Computed values

Task: estimate the DFT (LDA) result for tetragonal Cs2PbGeBr6 [#123] (remark: doubtful: it includes the strain energy of another functional's geometry).
Answer: formation energy -1.50 eV/atom

Q: What does MACE-MPA-0 (machine-learned potential) give for Ga2AlN3 [Cm]?
A: The formation energy is -0.83 eV/atom.

Q: What does PBE+D3(BJ) give for hexagonal zinc germanium dinitride (ZnGeN2) [#187]?
A: The formation energy is 0.66 eV/atom.

Q: What does r²SCAN+D3(BJ) give for Zn2N [R-3m] (remark: doubtful: it includes the strain energy of another functional's geometry)?
A: The formation energy is 0.27 eV/atom.

Task: estimate the DFT (LDA) result for trigonal Nb2W2SSe7 [#156].
Answer: formation energy -0.76 eV/atom

Q: What does MS2 give for Pb4SSe3 [Pmm2] (started as Pmm2) (remark: doubtful: it includes the strain energy of another functional's geometry)?
A: The formation energy is -0.51 eV/atom.

Q: What does DFT-PBE give for hexagonal Cr6Ga2Al3 [#186]?
A: The formation energy is 0.01 eV/atom.

Q: What does DFT (r2SCAN) give for orthorhombic Pt3Zn3Sb2 [#25] (remark: doubtful: it includes the strain energy of another functional's geometry)?
A: The formation energy is -0.19 eV/atom.

Q: What does revPBE give for monoclinic ZrSiN2O [#9] (remark: doubtful: it includes the strain energy of another functional's geometry)?
A: The formation energy is -1.61 eV/atom.

Q: What does DFT (r2SCAN) give for BaScIr6Si4 [P6/mmm] (remark: doubtful: it includes the strain energy of another functional's geometry)?
A: The formation energy is -0.73 eV/atom.

Experiment gives K3Bi (P63/mmc) a formation enthalpy of -226.5 kJ/mol.
Task: estimate the DFT-PBE result for hexagonal tripotassium bismuthide [#194].
Answer: formation energy -0.36 eV/atom

Q: What does revPBE give for tetragonal Zr2PtZn [#99]?
A: The formation energy is -0.60 eV/atom.